r2SCAN+rVV10 run on bare W(110), Mo(CO)6 adsorbed on a full inhibitor layer of trimethoxy(phenyl)silane (bound by SiPh(OMe)3 → SiC9H13O3* + ½ H2; 1.3 per nm²), 1.48 nm² cell finished: closest O···W contact, O of the molecule to W of the surface = 2.21 Å, precursor Mo height above the top non-hydrogen atom of the undisturbed layer = 0.1 Å, sum of the Bader net atomic charges over the adsorbed molecule = -0.33 e